crystal, space group, case, experiment, theory, remark, result
orthorhombic LiNb3O8, #63, lithium monovacancy (VLi), -, DFT-HSE06, -, transition level ε(3+/1−) measured from the VBM 1.08 eV; transition level ε(3+/1−) measured down from the CBM 3.07 eV
defect chalcopyrite ZnGa2Se4, I-4, Se on Zn's site, -, r2SCAN with HSE06 band edges, -, transition level ε(2+/1+) measured from the VBM 0.18 eV; transition level ε(2+/1+) measured down from the CBM 2.34 eV; transition level ε(1+/0) measured from the VBM 0.67 eV; donor ionization energy (1+/0) 1.85 eV; acceptor ionization energy (0/1−) 1.80 eV; transition level ε(0/1−) measured down from the CBM 0.71 eV
rhombohedral Ca8AsP3I4, #166, hydrogen interstitial (H(i)), -, DFT-HSE06, -, transition level ε(1+/1−) measured from the VBM 1.47 eV; transition level ε(1+/1−) measured down from the CBM 0.80 eV
orthorhombic La3SbS6, #36, "sulfur monovacancy (VS), 8b position, fractional coordinates 0.16, 0.24, 0.78", -, r2SCAN+rVV10 with HSE06 band edges, further charges may be stable, transition level ε(2+/0) measured from the VBM 0.81 eV; transition level ε(2+/0) measured down from the CBM 1.17 eV
hexagonal Ba3Sr3Sb2N2, #194, "antimony monovacancy (VSb), crystallographic site 2a located at 0, 0, 0", -, r2SCAN+rVV10 with HSE06 band edges, further charges may be stable, transition level ε(2+/1+) measured from the VBM 0.63 eV; transition level ε(2+/1+) measured down from the CBM 0.72 eV; transition level ε(1+/0) measured from the VBM 1.34 eV; donor ionization energy (1+/0) 0.01 eV
monoclinic HfZrO4, #7, "aluminum–gallium complex (AlZr–GaHf), compositionally ordered alloy", -, DFT-HSE06, the host may rearrange around Al_Zr–Ga_Hf(+1); the host may rearrange around Al_Zr–Ga_Hf(0), transition level ε(1+/0) measured from the VBM 0.81 eV; donor ionization energy (1+/0) 4.77 eV
tetragonal Sr2CaBN3, #123, "nitrogen monovacancy (VN), crystallographic site 1a located at 0, 0, 0", -, DFT-HSE06, further charges may be stable, transition level ε(3+/2+) measured from the VBM 0.40 eV; transition level ε(3+/2+) measured down from the CBM 1.30 eV; transition level ε(2+/1+) measured from the VBM 1.23 eV; transition level ε(2+/1+) measured down from the CBM 0.47 eV; transition level ε(1+/0) measured from the VBM 1.70 eV; donor ionization energy (1+/0) 0.00 eV
TlSbP2S6, P21, "As on S's site, site 2a at 0.17 0.41 0.52", -, DFT-HSE06, -, transition level ε(1−/3−) measured from the VBM 2.37 eV; transition level ε(1−/3−) measured down from the CBM 0.26 eV
GaAs, -, sulfur–vacancy complex (SAs–VAs), -, DFT-HSE06, the host may rearrange around S_As–v_As(0); S_As–v_As can rearrange into a lower defect, transition level ε(2+/0) measured from the VBM 0.46 eV; transition level ε(2+/0) measured down from the CBM 0.89 eV
monoclinic PdGeO4, #12, chromium dopant on a palladium site (CrPd), -, DFT-HSE06, further charges may be stable, transition level ε(1+/0) measured from the VBM 0.08 eV; donor ionization energy (1+/0) 3.03 eV; acceptor ionization energy (0/1−) 1.72 eV; transition level ε(0/1−) measured down from the CBM 1.39 eV
monoclinic SrO2, #15, chlorine dopant on an oxygen site (ClO), -, DFT-HSE06, -, transition level ε(1+/0) measured from the VBM 1.89 eV; donor ionization energy (1+/0) 3.28 eV; acceptor ionization energy (0/1−) 2.04 eV; transition level ε(0/1−) measured down from the CBM 3.14 eV
InGaZnO4, P2/m, "Zn on Ga's site next to a vacancy of In, an ordered alloy", -, PBE0, the host may rearrange around Zn_Ga–v_In(-1); Zn_Ga–v_In can rearrange into a lower defect, transition level ε(1−/3−) measured from the VBM 2.15 eV
cinnabar-type HgSe, -, oxygen dopant on a selenium site (OSe), -, r2SCAN+rVV10 with HSE06 band edges, further charges may be stable, transition level ε(2+/0) measured from the VBM 0.10 eV; transition level ε(2+/0) measured down from the CBM 1.32 eV
orthorhombic AgNb3O8, #72, "fluorine dopant on an oxygen site (FO), Wyckoff position 8j (0.01, 0.17, 0)", -, DFT-HSE06, further charges may be stable, transition level ε(1+/0) measured from the VBM 2.65 eV; donor ionization energy (1+/0) 0.39 eV
orthorhombic SrCaSi, #62, strontium self-interstitial (Sr(i)), -, r2SCAN with HSE06 band edges, further charges may be stable, transition level ε(2+/1+) measured from the VBM 0.83 eV; transition level ε(2+/1+) measured down from the CBM 0.03 eV; transition level ε(1+/0) measured from the VBM 0.85 eV; donor ionization energy (1+/0) 0.01 eV
BaMgAsF, P4/nmm, Mg vacancy, -, DD-RSH-CAM, -, transition level ε(0/2−) measured from the VBM 0.83 eV; transition level ε(0/2−) measured down from the CBM 1.80 eV
triclinic NbS3, -, "phosphorus dopant on a sulfur site (PS), Wyckoff position 2i (0.04, 0.13, 0.84)", -, DFT-HSE06, -, transition level ε(1+/0) measured from the VBM 0.41 eV; donor ionization energy (1+/0) 0.68 eV; acceptor ionization energy (0/1−) 0.88 eV; transition level ε(0/1−) measured down from the CBM 0.21 eV
Sr5SeS4, C2/m, S on Se's site, -, r2SCAN+rVV10 with HSE06 band edges, -, transition level ε(1+/0) measured from the VBM 0.00 eV; donor ionization energy (1+/0) 3.29 eV
sapphire (Al2O3), -, silicon–zinc complex (SiAl–ZnAl), -, DFT-HSE06, -, transition level ε(2+/1+) measured from the VBM 0.24 eV; transition level ε(2+/1+) measured down from the CBM 7.87 eV; transition level ε(1+/0) measured from the VBM 0.55 eV; donor ionization energy (1+/0) 7.55 eV; transition level ε(0/2−) measured from the VBM 7.38 eV; transition level ε(0/2−) measured down from the CBM 0.73 eV
orthorhombic HfO2, #29, yttrium dopant on a hafnium site (YHf), -, DFT-r2SCAN, -, acceptor ionization energy (0/1−) 0.01 eV
moissanite-6H (SiC), -, "nitrogen dopant on a carbon site (NC), crystallographic site 2a located at 0, 0, 0.37", "SiC (6H, P63mc): defect level below the conduction band = 72 meV (single crystal, for N, donor, hexagonal site, N_D 7.8e18 cm-3, Hall effect), defect level below the conduction band = 140 meV, or 0.14 eV (for N, donor, cubic site)", r2SCAN with HSE06 band edges, further charges may be stable, transition level ε(1+/0) measured from the VBM 2.83 eV; donor ionization energy (1+/0) 0.08 eV
ZrO2, P42/nmc, Li on Zr's site, -, DD-RSH-CAM, further charges may be stable, transition level ε(2+/0) measured from the VBM 1.82 eV; transition level ε(2+/0) measured down from the CBM 4.84 eV; acceptor ionization energy (0/1−) 1.87 eV; transition level ε(0/1−) measured down from the CBM 4.78 eV; transition level ε(1−/3−) measured from the VBM 2.44 eV; transition level ε(1−/3−) measured down from the CBM 4.22 eV
rhombohedral TeO3, #167, fluorine dopant on an oxygen site (FO), -, r2SCAN with HSE06 band edges, -, transition level ε(1+/0) measured from the VBM 2.88 eV; donor ionization energy (1+/0) 0.05 eV
cubic BAs, F-43m, vacancy of As next to a vacancy of B, -, DFT-r2SCAN, v_As–v_B(-1) can rearrange into a lower defect; v_As–v_B can rearrange into a lower defect, acceptor ionization energy (0/1−) 0.45 eV
Mg2C, Fm-3m, interstitial C, -, DD-RSH-CAM, -, transition level ε(2+/1+) measured from the VBM 1.03 eV; transition level ε(2+/1+) measured down from the CBM 0.52 eV
FeAsS, P21/c, As vacancy, -, r2SCAN with HSE06 band edges, further charges may be stable, transition level ε(1+/0) measured from the VBM 0.44 eV; donor ionization energy (1+/0) 0.84 eV; acceptor ionization energy (0/1−) 0.73 eV; transition level ε(0/1−) measured down from the CBM 0.55 eV
monoclinic Mg5CdS6, #12, "sulfur monovacancy (VS), Wyckoff position 8j (0.24, 0.17, 0.25)", -, DD-RSH-CAM, further charges may be stable, transition level ε(2+/0) measured from the VBM 2.17 eV; transition level ε(2+/0) measured down from the CBM 1.51 eV
2H-CuAlO2, #194, nitrogen dopant on an oxygen site (NO), -, r2SCAN with HSE06 band edges, further charges may be stable, acceptor ionization energy (0/1−) 0.83 eV; transition level ε(0/1−) measured down from the CBM 2.66 eV
AgCoO2, P63/mmc, interstitial Co, -, DFT-HSE06, -, transition level ε(1+/0) measured from the VBM 0.78 eV; donor ionization energy (1+/0) 1.98 eV
monoclinic Ca2Ti3O8, #12, lithium dopant on a calcium site (LiCa), -, r2SCAN with HSE06 band edges, -, transition level ε(2+/1+) measured from the VBM 0.81 eV; transition level ε(2+/1+) measured down from the CBM 3.60 eV; transition level ε(1+/1−) measured from the VBM 1.02 eV; transition level ε(1+/1−) measured down from the CBM 3.40 eV
monoclinic Sr3Al2As4, #15, chromium dopant on an aluminum site (CrAl), -, r2SCAN+rVV10 with HSE06 band edges, further charges may be stable, transition level ε(1+/0) measured from the VBM 0.30 eV; donor ionization energy (1+/0) 1.47 eV; acceptor ionization energy (0/1−) 0.70 eV; transition level ε(0/1−) measured down from the CBM 1.08 eV; transition level ε(1−/2−) measured from the VBM 1.23 eV; transition level ε(1−/2−) measured down from the CBM 0.55 eV
monoclinic LaCuSe2, #14, lanthanum antisite on the copper site (LaCu), -, r2SCAN with HSE06 band edges, -, transition level ε(2+/1+) measured from the VBM 1.33 eV; transition level ε(2+/1+) measured down from the CBM 0.39 eV; transition level ε(1+/0) measured from the VBM 1.61 eV; donor ionization energy (1+/0) 0.11 eV